{"formula": "W4Ag", "sg": "I4/mmm, tetragonal", "xc": "MACE-MPA-0 (machine-learned potential)", "bulk modulus K [GPa]": 222}